{"formula": "HfZr2TiO8", "sg": "Pm, #6", "case": "uniaxial strain ε = +0.5% along [001]", "xc": "DFT (PBEsol)", "directionally averaged hole effective mass (harmonic mean) [mₑ]": 2.646, "strain-induced change in total energy [meV atom⁻¹]": 0.061, "uniaxial tensile stress (negative in compression) [GPa]": 0.202}
{"formula": "KBiO2", "sg": "R-3m", "xc": "DFT (r2SCAN)", "remark": "doubtful", "directionally averaged hole effective mass (harmonic mean) [mₑ]": 2.057}
{"formula": "Cd5MgS5Se", "sg": "P31m, #157", "xc": "rSCAN", "directionally averaged hole effective mass (harmonic mean) [mₑ]": 0.465}
{"formula": "BaSnBr4", "sg": "P4/nmm, #129", "xc": "DFT (LDA)", "directionally averaged hole effective mass (harmonic mean) [mₑ]": 0.982}
{"formula": "Ga2AlPAs2", "sg": "P3m1, #156", "case": "(11-20) in-plane biaxial strain of +0.75%", "xc": "DFT (LDA)", "directionally averaged hole effective mass (harmonic mean) [mₑ]": 0.138, "strain-induced change in total energy [meV atom⁻¹]": 1.268, "mean in-plane stress (negative in compression) [GPa]": 1.251}
{"formula": "CdZnSe2", "sg": "P3m1, #156", "xc": "PBEsol+D3(BJ)+SOC", "directionally averaged hole effective mass (harmonic mean) [mₑ]": 0.161}
{"formula": "SrSc2ZrO6", "sg": "R32", "xc": "DFT (PBE)", "directionally averaged hole effective mass (harmonic mean) [mₑ]": 0.878}
{"formula": "HfSiO4", "sg": "R-3m, #166", "case": "(0001) in-plane biaxial strain of +0.75%", "xc": "DFT (PBE)", "remark": "doubtful", "directionally averaged hole effective mass (harmonic mean) [mₑ]": 1.937}